First-principles data

Q: What does r²SCAN give for monoclinic Nb2Fe2BiSb (niobium iron bismuth antimonide) [Pm]?
A: The average Bader volume per Nb atom is 15.7 Å³, the average Bader volume per Fe atom is 14.3 Å³, the average Bader volume per Bi atom is 24.3 Å³ and the average Bader volume per Sb atom is 22.9 Å³.